Formula  Space group  Case  Theory  Result
aluminum hydride  R3̄c  ε_[0001] = +1%, uniaxial  DFT-LDA  energy relative to the unstrained cell 0.281 meV/atom; uniaxial stress, positive in tension 1.158 GPa
CuCoTi₂  P4/mmm  +2.25% shear, axes [100] and [001]  PET-OMat-S (machine-learned potential)  energy relative to the unstrained cell 0.854 meV/atom; shear stress 0.885 GPa
PtPdSi2  Pmn21  -3% uniaxial strain along [100], other dimensions held  PET-MAD-S 1.6 (machine-learned potential)  energy relative to the unstrained cell 9.151 meV/atom; uniaxial stress, positive in tension -6.697 GPa
ordered Ge₀.₈₇₅Si₀.₁₂₅  Pmm2  +1.5% biaxial strain parallel to (100)  DFT-LDA  energy relative to the unstrained cell 5.312 meV/atom; mean in-plane stress, positive in tension 2.579 GPa
VTaO4  Cmmm  +1% biaxial strain in the (100) plane, other dimensions held  PET-OMat-S (machine-learned potential)  energy relative to the unstrained cell 3.686 meV/atom; mean in-plane stress, positive in tension 4.948 GPa
BaCa3O4  C2/m  -2.25% biaxial strain in the (010) plane  GGA-PBEsol  energy relative to the unstrained cell 9.650 meV/atom; mean in-plane stress, positive in tension -4.493 GPa
Si₃GeSn₂  Imm2  -1% biaxial strain parallel to (001)  GGA-PBE  energy relative to the unstrained cell 1.948 meV/atom; mean in-plane stress, positive in tension -1.112 GPa
TiSnSr₂O₆  Fm3̄m  ε_[110] = +1.2%, uniaxial  PET-OMAD-S+D3(BJ) (machine-learned potential)  energy relative to the unstrained cell 1.366 meV/atom; uniaxial stress, positive in tension 2.940 GPa